Simulation summary

According to transition-state theory on r²SCAN+rVV10, the reaction AsH3(g) + Cl* → AsH2* + HCl(g) (exchange with a surface group; the two bonds swap partners) at a surface Si atom on chlorine-covered (110) surface of silicon (computational cell spanning 1.25 nm^2) (remark: not checked against measurements; includes the strain of a crowded layer) has a base-10 logarithm of the forward reaction rate (s⁻¹ per vacant site) for the gaseous reactant at 1 Torr and 400 °C of -22.4, a base-10 logarithm of the forward reaction rate (s⁻¹ per vacant site) for the gaseous reactant at 1 Torr and 600 °C of -16.9, a base-10 logarithm of the forward reaction rate (s⁻¹ per vacant site) for the gaseous reactant at 1 Torr and 800 °C of -13.3 and a base-10 logarithm of the forward reaction rate (s⁻¹ per vacant site) for the gaseous reactant at 1 Torr and 1000 °C of -10.9.
According to transition-state theory on ωB97M-V//r²SCAN+rVV10, the reaction O-TaCl4* + H2O → O-TaCl3(OH)* + HCl (co-reactant's ligand exchange; following O-H* + TaCl5 → O-TaCl4* + HCl; the grafted Ta is bonded to one O and one OH of the surface) on low-cristobalite SiO$_2$(101) with 4.9 single silanol groups per square nanometre (1.63 nm² simulation cell) (remark: r2SCAN+rVV10 missed its lab check on barriers; a lower path may exist; the products lie above the transition state) has a log₁₀ of the rate of crossing the barrier from the gas, per free site, in s⁻¹, at p = 1 Torr and T = 300 °C of 3.8, a log₁₀ of the rate of crossing the barrier from the gas, per free site, in s⁻¹, at p = 1 Torr and T = 400 °C of 3.6, a log10 k (s⁻¹) for barrier crossing from the adsorbed state, 100 °C of 0.2, a log10 k (s⁻¹) for barrier crossing from the adsorbed state, 200 °C of 3.0, a log10 k (s⁻¹) for barrier crossing from the adsorbed state, 300 °C of 4.7 and a log10 k (s⁻¹) for barrier crossing from the adsorbed state, 400 °C of 6.0.